[r2SCAN+rVV10] (2×1) phase of H-covered Si(001), reaction BH3(g) + H* → BH2* + H2(g) (exchange with a surface group; the two bonds swap partners) at a surface Si atom, 2.36 nm² cell (remark: other bonds change too): B-Si bond length of the newly formed bond in the product = 1.92 angstrom
[r2SCAN+rVV10] clean Si(001)-2×1 with a single C atom at the nearest non-bonded equivalent surface site, reaction BH3(g) → BH2* + H* (dissociative adsorption) at the two atoms of one dimer (bare Si and bare Si), 2.36 nm² cell: B-Si bond length of the newly formed bond in the product = 1.95 angstrom, H-Si bond length of the newly formed bond in the product = 1.50 angstrom